{"compound": "bare Ru(0001) versus hydroxylated wurtzite ZnO(0001), with 5.6 bridging OH per nm²", "system": "initial uptake of RuO4 with no inhibitor, at 10 Pa precursor", "method": "transition-state theory on rev-vdW-DF2//r2SCAN+rVV10 (no better than guessing on published processes)", "remark": "this method missed its lab check on sticking probabilities; first steps on ideal surfaces, not a film's selectivity; the limits are for a further step that takes 1 s or no time; this approach missed its lab check on selectivity; uptake on Ru(0001) may be too high; uptake on ZnO is rough", "lower limit of log10 of the uptake rate on Ru(0001) over that on ZnO (150 °C)": 0.0, "lower limit of log10 of the uptake rate on Ru(0001) over that on ZnO (250 °C)": 0.1, "lower limit of log10 of the uptake rate on Ru(0001) over that on ZnO (350 °C)": 0.4, "upper limit of log10 of the uptake rate on Ru(0001) over that on ZnO (150 °C)": 8.2, "upper limit of log10 of the uptake rate on Ru(0001) over that on ZnO (250 °C)": 9.8, "upper limit of log10 of the uptake rate on Ru(0001) over that on ZnO (350 °C)": 10.9}